compound  symmetry  theory  reflectance (450 nm) [%]  reflectance (550 nm) [%]  reflectance (633 nm) [%]  reflectance (650 nm) [%]
Zr3AuP  Cmcm  r2SCAN  42  50  58  59
CoPd2Al8  C2/m  r2SCAN  54  52  55  56